Formula & System & Functional & Remark & Result \\
\hline
oxygen vacancy with incorporated nitrogen near the interface between amorphous SiO2 and the amorphous InGaZnO4 beneath it & 0.8 Å into the amorphous InGaZnO4 from interface 1 & HISS & one site in one model; includes a wider rearrangement of the stack; the same calculation in HSE06 missed its lab check & transition level above valence band of amorphous InGaZnO4 (+3/0) 2.54 eV \\
an O vacancy near the interface of amorphous Al2O3 on amorphous InGaZnO4 & 1.2 Å into the amorphous Al2O3 from interface 1, at a site bonded to 2 Al + 1 Ga & TASK & one site in one model; a metastable level in HSE06; includes a wider rearrangement of the stack; not converged with the cell's size; the same calculation in HSE06 missed its lab check & transition level above valence band of amorphous InGaZnO4 (+1/0) 1.67 eV \\